First-principles data

Compound & Space group & System & Method & Density of states within about 0.2 eV of the Fermi level [states/eV per atom] & Spin polarisation near the Fermi level [%] & Largest spin moment on one atom [μB] \\
\hline
(100) Y$_2$Co$_2$Ga surface & Cmmm, no. 65 & 5.6 Å thin film & PBEsol & 1.024 & -23.44 & 0.755 \\